Relaxed structures from a DFT study of O on N's site at the threading edge (a-type) dislocation in GaN (P63mc)

They can include metastable forms and reference structures, such as a clean host or a free molecule. Learned potentials proposed many of the starting structures, and made any amorphous part.

The defect in the dipole's cell (Ga340N339O, charge +1), relaxed in r2SCAN:
680
Lattice="27.1075 0 -0.0001 1.6682 27.6389 -0.0003 0 0 10.3674" pbc="T T T"
Ga 19.404 0.221 0.011
Ga 22.753 0.184 0.005
Ga 26.135 0.295 0.003
Ga 16.002 0.392 0.01
Ga 2.446 0.487 0.002
Ga 12.61 0.577 0.006
Ga 5.858 0.667 0.002
Ga 9.228 0.71 0.004
Ga 21.1 2.908 0.001
Ga 24.416 2.924 -0.001
Ga 17.781 2.986 0.001
Ga 14.417 3.149 -0.001
Ga 4.083 3.24 -0.001
Ga 7.548 3.454 -0.001
Ga 15.251 14.358 0
Ga 16.85 17.121 0.008
Ga 13.83 17.292 0.006
Ga 10.763 17.399 0.001
Ga 21.574 19.579 0.004
Ga 18.554 19.858 0.03
Ga 15.484 20.02 0.016
Ga 12.365 20.133 0.007
Ga 9.216 20.177 0.001
Ga 24.611 22.35 0.019
Ga 17.336 22.696 0.027
Ga 14.084 22.83 0.012
Ga 7.572 22.898 0
Ga 10.832 22.904 0.004
Ga 22.735 25.069 0.023
Ga 26.157 25.167 0.005
Ga 19.242 25.288 0.021
Ga 2.483 25.384 0.002
Ga 15.867 25.459 0.013
Ga 5.87 25.553 0.001
Ga 9.207 25.628 0.003
Ga 12.526 25.593 0.007
Ga 20.511 22.593 0.14
O 24.216 19.339 1.788
N 21.167 8.393 1.944
N 24.304 8.387 1.942
N 18.047 8.49 1.946
N 27.424 8.485 1.941
N 3.364 8.694 1.938
N 14.97 8.658 1.944
N 11.97 8.872 1.927
N 6.211 9.097 1.901
N 9.153 9.235 1.881
N 19.676 11.238 1.937
N 22.733 11.155 1.931
N 25.795 11.209 1.929
N 1.697 11.415 1.93
N 16.662 11.426 1.942
N 13.669 11.621 1.936
N 4.63 11.738 1.923
N 7.658 11.929 1.916
N 10.728 11.875 1.918
N 24.261 13.92 1.911
N 21.233 13.963 1.923
N 27.252 14.126 1.919
N 18.26 14.2 1.941
N 3.099 14.432 1.927
N 15.265 14.386 1.942
N 6.128 14.624 1.928
N 12.275 14.58 1.935
N 9.213 14.669 1.931
N 22.776 16.629 1.885
N 25.721 16.792 1.893
N 19.864 16.967 1.939
N 1.545 17.145 1.926
N 4.579 17.337 1.933
N 13.842 17.313 1.947
N 7.667 17.422 1.938
N 10.769 17.412 1.942
N 21.6 19.721 1.92
N 26.977 19.842 1.913
N 2.935 20.035 1.934
N 6.063 20.143 1.943
N 9.219 20.178 1.948
N 19.402 0.185 1.978
N 22.746 0.154 1.973
N 16.014 0.346 1.973
N 26.124 0.254 1.969
N 2.439 0.447 1.967
N 12.617 0.54 1.971
N 5.855 0.64 1.971
N 9.228 0.686 1.974
N 21.098 2.884 1.964
N 24.412 2.898 1.963
N 0.663 3.008 1.964
N 17.782 2.959 1.966
N 14.42 3.116 1.965
N 4.08 3.203 1.968
N 11.009 3.314 1.969
N 7.546 3.439 1.981
N 22.752 5.613 1.955
N 19.5 5.651 1.956
N 26.022 5.657 1.956
N 2.231 5.792 1.961
N 16.234 5.762 1.958
N 12.92 5.938 1.96
N 5.637 6.056 1.973
N 9.503 6.223 1.967
N 16.863 17.151 1.951
N 18.571 19.886 1.964
N 15.495 20.033 1.96
N 12.371 20.138 1.954
N 24.507 22.296 1.983
N 20.823 22.428 2.029
N 28.032 22.598 1.96
N 17.392 22.665 1.981
N 4.28 22.785 1.955
N 14.098 22.814 1.968
N 7.572 22.882 1.957
N 10.836 22.891 1.961
N 22.716 25.041 1.993
N 26.136 25.119 1.975
N 19.281 25.213 1.985
N 2.473 25.343 1.965
N 15.883 25.42 1.976
N 5.865 25.523 1.964
N 9.207 25.605 1.966
N 12.532 25.568 1.97
Ga 25.735 18.574 2.548
Ga 19.426 2.046 2.597
Ga 22.756 2.012 2.595
Ga 26.11 2.103 2.593
Ga 16.065 2.196 2.596
Ga 2.407 2.288 2.596
Ga 12.672 2.389 2.597
Ga 5.844 2.495 2.6
Ga 9.257 2.55 2.599
Ga 21.117 4.732 2.591
Ga 24.396 4.743 2.59
Ga 0.601 4.847 2.591
Ga 17.84 4.808 2.591
Ga 3.981 5.037 2.598
Ga 14.529 4.958 2.589
Ga 11.134 5.161 2.592
Ga 7.496 5.294 2.639
Ga 19.578 7.494 2.59
Ga 22.736 7.454 2.589
Ga 25.898 7.495 2.589
Ga 1.92 7.619 2.592
Ga 16.447 7.603 2.591
Ga 4.964 7.831 2.597
Ga 13.369 7.76 2.589
Ga 10.391 7.969 2.586
Ga 21.184 10.226 2.588
Ga 24.281 10.218 2.585
Ga 18.113 10.33 2.59
Ga 27.361 10.318 2.585
Ga 3.27 10.534 2.585
Ga 15.094 10.503 2.589
Ga 12.105 10.706 2.584
Ga 6.194 10.905 2.587
Ga 9.184 11.01 2.582
Ga 22.739 12.971 2.58
Ga 25.811 13.028 2.577
Ga 19.684 13.063 2.588
Ga 1.71 13.248 2.579
Ga 16.699 13.271 2.59
Ga 13.706 13.46 2.588
Ga 4.666 13.557 2.584
Ga 7.681 13.727 2.586
Ga 10.723 13.68 2.588
Ga 24.293 15.712 2.567
Ga 21.231 15.765 2.579
Ga 27.287 15.942 2.571
Ga 18.295 16.041 2.593
Ga 15.297 16.225 2.595
Ga 3.121 16.261 2.58
Ga 6.145 16.441 2.586
Ga 12.278 16.403 2.592
Ga 9.215 16.485 2.589
Ga 22.789 18.381 2.556
Ga 19.999 18.805 2.598
Ga 1.479 18.982 2.577
Ga 16.972 18.984 2.607
Ga 13.897 19.143 2.598
Ga 4.531 19.165 2.585
Ga 7.649 19.248 2.589
Ga 10.782 19.239 2.593
Ga 22.647 21.362 2.584
Ga 26.413 21.604 2.58
Ga 18.979 21.676 2.613
Ga 2.669 21.847 2.581
Ga 15.684 21.857 2.601
Ga 5.955 21.97 2.586
Ga 9.205 22.009 2.591
Ga 12.44 21.969 2.595
Ga 24.451 24.179 2.593
Ga 20.959 24.294 2.615
Ga 27.919 24.428 2.59
Ga 17.518 24.499 2.61
Ga 4.213 24.617 2.59
Ga 7.553 24.718 2.592
Ga 10.858 24.729 2.595
Ga 14.166 24.652 2.6
Ga 22.74 26.922 2.603
Ga 26.121 26.983 2.595
Ga 19.339 27.074 2.599
Ga 2.437 27.182 2.594
Ga 15.937 27.264 2.6
Ga 5.85 27.366 2.594
Ga 12.56 27.417 2.597
Ga 9.216 27.454 2.595
Ga 7.724 8.406 2.715
N 22.768 18.35 4.447
N 21.118 4.744 4.549
N 17.845 4.82 4.55
N 24.394 4.758 4.548
N 0.598 4.87 4.55
N 14.539 4.975 4.55
N 19.582 7.492 4.537
N 22.735 7.456 4.536
N 25.893 7.497 4.534
N 1.909 7.614 4.531
N 16.46 7.594 4.535
N 13.398 7.743 4.528
N 4.944 7.811 4.527
N 10.437 7.94 4.512
N 7.742 8.12 4.52
N 21.182 10.218 4.529
N 24.284 10.213 4.526
N 18.108 10.313 4.532
N 27.37 10.306 4.525
N 3.284 10.517 4.525
N 15.093 10.482 4.532
N 12.104 10.688 4.523
N 6.216 10.855 4.509
N 9.178 10.974 4.498
N 19.67 13.044 4.524
N 22.738 12.964 4.516
N 25.825 13.017 4.512
N 1.726 13.235 4.519
N 16.689 13.249 4.533
N 13.696 13.44 4.531
N 4.687 13.531 4.518
N 7.688 13.706 4.515
N 10.713 13.66 4.52
N 21.21 15.743 4.504
N 24.302 15.703 4.489
N 27.285 15.948 4.507
N 18.285 16.02 4.535
N 3.133 16.241 4.52
N 15.289 16.207 4.539
N 6.152 16.427 4.525
N 12.27 16.388 4.534
N 9.214 16.473 4.528
N 25.668 18.627 4.456
N 19.973 18.791 4.535
N 1.471 18.963 4.518
N 13.895 19.134 4.547
N 4.529 19.156 4.531
N 7.648 19.244 4.536
N 10.781 19.233 4.541
N 23.048 21.146 4.518
N 26.425 21.628 4.549
N 2.664 21.857 4.546
N 5.952 21.98 4.546
N 9.204 22.017 4.549
N 22.756 2.029 4.559
N 19.426 2.063 4.561
N 26.113 2.134 4.556
N 16.066 2.223 4.558
N 2.41 2.323 4.559
N 12.674 2.416 4.562
N 5.848 2.522 4.568
N 9.256 2.571 4.569
N 3.981 5.067 4.559
N 11.142 5.184 4.557
N 7.52 5.311 4.591
N 16.97 18.973 4.553
N 18.941 21.692 4.566
N 15.68 21.862 4.562
N 12.441 21.975 4.554
N 24.453 24.22 4.571
N 20.938 24.304 4.578
N 17.518 24.522 4.576
N 27.919 24.465 4.556
N 4.212 24.644 4.554
N 7.554 24.739 4.555
N 10.859 24.746 4.558
N 14.168 24.67 4.564
N 22.732 26.929 4.576
N 26.125 27.017 4.563
N 19.335 27.107 4.565
N 2.441 27.22 4.558
N 15.937 27.293 4.565
N 5.854 27.396 4.559
N 12.561 27.44 4.563
N 9.219 27.477 4.561
Ga 22.769 16.598 5.149
Ga 24.123 19.499 5.099
Ga 19.402 0.222 5.195
Ga 22.752 0.184 5.19
Ga 26.135 0.296 5.186
Ga 16.001 0.394 5.193
Ga 2.446 0.487 5.186
Ga 12.609 0.578 5.19
Ga 5.858 0.667 5.186
Ga 9.227 0.711 5.187
Ga 21.1 2.908 5.185
Ga 24.415 2.924 5.183
Ga 0.667 3.042 5.183
Ga 17.78 2.987 5.185
Ga 4.083 3.24 5.183
Ga 14.417 3.15 5.183
Ga 11.006 3.354 5.18
Ga 7.548 3.454 5.183
Ga 22.753 5.625 5.179
Ga 19.502 5.661 5.179
Ga 26.02 5.671 5.177
Ga 2.227 5.808 5.175
Ga 16.238 5.771 5.176
Ga 12.924 5.949 5.168
Ga 5.642 6.075 5.171
Ga 9.485 6.271 5.161
Ga 21.167 8.388 5.179
Ga 24.304 8.384 5.177
Ga 18.048 8.479 5.179
Ga 27.424 8.476 5.178
Ga 14.977 8.638 5.179
Ga 3.363 8.677 5.18
Ga 11.985 8.848 5.173
Ga 6.255 9.04 5.168
Ga 9.142 9.184 5.154
Ga 22.734 11.143 5.176
Ga 19.668 11.218 5.179
Ga 25.805 11.197 5.174
Ga 1.711 11.398 5.174
Ga 16.653 11.4 5.18
Ga 13.663 11.595 5.178
Ga 4.657 11.707 5.172
Ga 10.716 11.847 5.173
Ga 7.667 11.903 5.172
Ga 21.222 13.937 5.176
Ga 24.272 13.905 5.168
Ga 27.267 14.115 5.168
Ga 18.245 14.168 5.181
Ga 3.123 14.405 5.172
Ga 15.251 14.358 5.183
Ga 6.142 14.605 5.176
Ga 12.261 14.557 5.182
Ga 9.211 14.652 5.178
Ga 25.714 16.809 5.155
Ga 19.85 16.922 5.184
Ga 1.562 17.12 5.169
Ga 16.85 17.121 5.193
Ga 4.589 17.321 5.177
Ga 13.83 17.292 5.189
Ga 7.669 17.412 5.18
Ga 10.763 17.399 5.184
Ga 21.56 19.617 5.24
Ga 26.983 19.829 5.166
Ga 18.551 19.861 5.217
Ga 2.932 20.027 5.177
Ga 15.483 20.02 5.2
Ga 6.06 20.142 5.181
Ga 12.364 20.133 5.19
Ga 9.215 20.177 5.185
Ga 24.592 22.36 5.169
Ga 28.051 22.632 5.176
Ga 17.329 22.694 5.215
Ga 4.283 22.807 5.18
Ga 14.081 22.83 5.195
Ga 7.571 22.897 5.184
Ga 10.831 22.904 5.188
Ga 22.725 25.067 5.213
Ga 26.155 25.169 5.192
Ga 19.241 25.296 5.218
Ga 2.482 25.384 5.186
Ga 15.865 25.46 5.199
Ga 5.869 25.552 5.185
Ga 9.207 25.628 5.187
Ga 12.525 25.594 5.191
Ga 20.464 22.615 5.344
N 24.17 19.48 7.021
N 21.099 2.886 7.148
N 24.411 2.898 7.147
N 0.663 3.009 7.147
N 17.781 2.961 7.15
N 14.417 3.12 7.149
N 22.753 5.614 7.139
N 19.5 5.652 7.14
N 26.022 5.657 7.14
N 2.231 5.793 7.144
N 16.234 5.763 7.142
N 12.919 5.939 7.143
N 21.168 8.393 7.128
N 24.305 8.388 7.126
N 18.047 8.49 7.129
N 27.424 8.485 7.125
N 3.363 8.695 7.121
N 14.969 8.658 7.127
N 11.97 8.873 7.111
N 6.211 9.097 7.085
N 9.152 9.235 7.065
N 19.675 11.235 7.12
N 22.734 11.155 7.115
N 25.796 11.21 7.112
N 1.696 11.418 7.114
N 16.66 11.425 7.126
N 13.668 11.62 7.12
N 4.63 11.738 7.106
N 7.658 11.929 7.1
N 10.727 11.875 7.102
N 24.263 13.921 7.096
N 21.228 13.957 7.106
N 27.249 14.134 7.104
N 18.256 14.198 7.125
N 3.1 14.43 7.111
N 15.262 14.385 7.126
N 6.128 14.623 7.112
N 12.274 14.579 7.119
N 9.212 14.668 7.114
N 22.766 16.599 7.059
N 25.714 16.822 7.081
N 19.853 16.964 7.125
N 1.551 17.144 7.108
N 16.855 17.15 7.135
N 4.581 17.336 7.117
N 13.838 17.312 7.131
N 7.667 17.422 7.122
N 10.768 17.411 7.126
N 21.552 19.72 7.142
N 27.016 19.848 7.098
N 2.947 20.035 7.118
N 15.48 20.033 7.144
N 6.067 20.143 7.126
N 12.365 20.138 7.137
N 9.218 20.178 7.132
N 24.631 22.338 7.143
N 28.066 22.613 7.137
N 4.289 22.788 7.138
N 7.573 22.883 7.14
N 10.832 22.892 7.144
N 2.479 25.349 7.148
N 5.867 25.525 7.147
N 9.206 25.607 7.15
N 19.4 0.19 7.161
N 22.743 0.151 7.158
N 26.126 0.258 7.152
N 2.441 0.45 7.15
N 16.006 0.36 7.157
N 12.614 0.544 7.155
N 5.855 0.641 7.155
N 9.227 0.687 7.157
N 4.08 3.205 7.152
N 11.008 3.316 7.152
N 7.546 3.44 7.164
N 5.637 6.057 7.157
N 9.502 6.224 7.15
N 18.539 19.893 7.151
N 20.595 22.497 7.179
N 17.341 22.671 7.167
N 14.082 22.818 7.151
N 22.707 25.027 7.182
N 26.144 25.13 7.16
N 19.258 25.251 7.176
N 15.873 25.428 7.159
N 12.528 25.571 7.153
Ga 24.296 15.717 7.747
Ga 22.783 18.356 7.699
Ga 25.692 18.634 7.72
Ga 19.427 2.048 7.78
Ga 22.754 2.01 7.778
Ga 26.111 2.106 7.777
Ga 16.062 2.203 7.78
Ga 2.408 2.29 7.779
Ga 12.671 2.391 7.781
Ga 5.844 2.496 7.784
Ga 9.257 2.551 7.783
Ga 21.117 4.733 7.775
Ga 24.395 4.743 7.774
Ga 0.601 4.848 7.775
Ga 17.84 4.809 7.775
Ga 3.981 5.038 7.782
Ga 14.528 4.961 7.773
Ga 11.133 5.162 7.776
Ga 7.496 5.295 7.823
Ga 19.578 7.494 7.774
Ga 22.736 7.454 7.773
Ga 25.897 7.495 7.773
Ga 1.92 7.62 7.775
Ga 16.447 7.603 7.774
Ga 4.963 7.832 7.78
Ga 13.368 7.761 7.773
Ga 10.391 7.969 7.77
Ga 21.184 10.226 7.771
Ga 24.282 10.219 7.768
Ga 18.112 10.328 7.774
Ga 27.361 10.319 7.769
Ga 3.269 10.535 7.769
Ga 15.093 10.503 7.773
Ga 12.105 10.706 7.768
Ga 6.194 10.904 7.771
Ga 9.184 11.009 7.766
Ga 22.739 12.973 7.762
Ga 25.812 13.029 7.76
Ga 19.68 13.06 7.771
Ga 1.708 13.253 7.761
Ga 16.697 13.269 7.773
Ga 13.704 13.459 7.772
Ga 4.666 13.556 7.768
Ga 7.681 13.726 7.77
Ga 10.722 13.679 7.771
Ga 21.22 15.76 7.762
Ga 18.289 16.039 7.774
Ga 27.278 15.959 7.75
Ga 15.292 16.224 7.778
Ga 3.123 16.259 7.764
Ga 6.146 16.44 7.77
Ga 12.275 16.401 7.776
Ga 9.215 16.484 7.773
Ga 19.981 18.816 7.779
Ga 1.49 18.977 7.761
Ga 16.959 18.985 7.788
Ga 13.889 19.142 7.781
Ga 4.538 19.164 7.768
Ga 7.651 19.248 7.772
Ga 10.779 19.238 7.776
Ga 23.224 21.032 7.755
Ga 26.478 21.618 7.756
Ga 18.948 21.699 7.788
Ga 2.684 21.848 7.764
Ga 15.664 21.86 7.784
Ga 5.959 21.97 7.77
Ga 9.204 22.009 7.774
Ga 12.433 21.969 7.779
Ga 24.459 24.188 7.781
Ga 20.927 24.263 7.794
Ga 27.927 24.438 7.773
Ga 17.51 24.505 7.785
Ga 4.215 24.619 7.773
Ga 7.554 24.719 7.776
Ga 10.856 24.73 7.779
Ga 14.162 24.654 7.783
Ga 22.733 26.913 7.784
Ga 26.124 26.989 7.778
Ga 19.33 27.089 7.785
Ga 2.439 27.186 7.777
Ga 15.934 27.269 7.784
Ga 5.851 27.368 7.778
Ga 12.559 27.419 7.781
Ga 9.216 27.455 7.779
Ga 7.724 8.405 7.899
N 22.778 18.322 9.624
N 22.756 2.029 9.743
N 19.426 2.062 9.745
N 26.113 2.134 9.74
N 16.066 2.222 9.743
N 2.41 2.324 9.742
N 12.674 2.416 9.746
N 21.118 4.743 9.733
N 17.845 4.819 9.733
N 24.394 4.758 9.732
N 0.598 4.87 9.734
N 14.539 4.974 9.734
N 3.981 5.067 9.743
N 11.142 5.183 9.741
N 19.581 7.491 9.721
N 22.735 7.455 9.72
N 25.893 7.496 9.718
N 1.909 7.614 9.715
N 16.46 7.594 9.719
N 13.398 7.743 9.712
N 4.944 7.81 9.71
N 10.437 7.94 9.696
N 7.743 8.119 9.703
N 21.182 10.217 9.713
N 24.285 10.212 9.709
N 18.108 10.312 9.715
N 27.371 10.305 9.708
N 3.285 10.515 9.708
N 15.093 10.482 9.716
N 12.104 10.688 9.706
N 6.217 10.855 9.693
N 9.178 10.974 9.681
N 19.669 13.042 9.708
N 22.739 12.961 9.699
N 25.827 13.014 9.696
N 1.73 13.231 9.701
N 16.688 13.248 9.717
N 13.695 13.44 9.715
N 4.688 13.53 9.702
N 7.688 13.706 9.699
N 10.714 13.66 9.703
N 21.21 15.737 9.69
N 24.305 15.697 9.672
N 27.296 15.938 9.686
N 18.283 16.017 9.718
N 3.137 16.239 9.704
N 15.289 16.207 9.724
N 6.154 16.426 9.708
N 12.271 16.387 9.718
N 9.215 16.473 9.712
N 25.705 18.607 9.653
N 19.967 18.78 9.722
N 1.484 18.96 9.705
N 16.971 18.974 9.738
N 13.896 19.134 9.732
N 4.535 19.155 9.715
N 7.65 19.244 9.72
N 10.782 19.233 9.725
N 23.191 21.086 9.725
N 26.448 21.629 9.736
N 2.671 21.858 9.731
N 5.954 21.98 9.73
N 9.206 22.017 9.733
N 12.443 21.975 9.739
N 27.923 24.465 9.741
N 4.214 24.645 9.738
N 7.555 24.739 9.738
N 10.86 24.746 9.742
N 14.169 24.67 9.748
N 26.126 27.016 9.748
N 2.441 27.22 9.742
N 15.938 27.292 9.749
N 5.854 27.397 9.743
N 12.561 27.44 9.748
N 9.219 27.477 9.745
N 5.849 2.522 9.752
N 9.257 2.571 9.753
N 7.52 5.311 9.774
N 18.957 21.694 9.779
N 15.684 21.862 9.75
N 24.46 24.212 9.759
N 20.945 24.293 9.776
N 17.519 24.521 9.757
N 22.733 26.928 9.757
N 19.337 27.106 9.754
Ga 9.485 6.271 10.345
Ga 9.142 9.184 10.337
Ga 24.274 13.9 10.35
Ga 27.271 14.109 10.349
Ga 22.771 16.584 10.338
Ga 25.727 16.791 10.332
Ga 24.153 19.448 10.253
Ga 26.999 19.83 10.344
Ga 0.667 3.042 10.366
Ga 11.007 3.353 10.364
Ga 22.753 5.625 10.363
Ga 19.502 5.661 10.363
Ga 26.02 5.671 10.361
Ga 2.227 5.807 10.358
Ga 16.238 5.771 10.359
Ga 12.924 5.949 10.351
Ga 5.642 6.075 10.354
Ga 21.167 8.387 10.362
Ga 24.305 8.383 10.361
Ga 18.048 8.478 10.363
Ga 27.424 8.475 10.362
Ga 14.977 8.638 10.362
Ga 3.364 8.675 10.364
Ga 11.985 8.848 10.357
Ga 6.255 9.04 10.351
Ga 22.735 11.14 10.359
Ga 19.668 11.216 10.363
Ga 25.806 11.194 10.358
Ga 1.712 11.395 10.357
Ga 16.653 11.4 10.364
Ga 13.663 11.595 10.362
Ga 4.658 11.707 10.356
Ga 10.716 11.847 10.357
Ga 7.668 11.903 10.356
Ga 21.222 13.932 10.359
Ga 18.244 14.166 10.364
Ga 3.125 14.404 10.355
Ga 6.143 14.604 10.36
Ga 12.261 14.557 10.365
Ga 9.211 14.652 10.362
Ga 19.849 16.914 10.364
Ga 1.566 17.118 10.352
Ga 4.591 17.321 10.361
Ga 7.67 17.412 10.364
Ga 2.939 20.028 10.359
Ga 6.064 20.143 10.365
Ga 28.057 22.632 10.366
Ga 4.286 22.807 10.365
